DFT results

Ga4Al4Se7S in P3m1, #156, at 3 gigapascals; B3PW91; theoretical smallest direct gap: 2.420 eV
Hf2Ti2Ge3 in C2/m, #12; PBEsol; electronic DOS in a window of about ±0.2 eV centered on the Fermi energy: 0.532 states/eV per atom